DFT results

[mTASK] RaMgAsH in P3m1: effective mass of electrons = 0.37 m_e
[vdW-DF-cx] cubic AuCaSb in F4̄3m: calculated band gap Eg = 0.00 eV
[HSE06 hybrid DFT] hexagonal HfAuAl in P6₃/mmc: bulk modulus = 143 GPa
[LAK] tetragonal CaScAs in P4/nmm: E_form = -0.97 eV per atom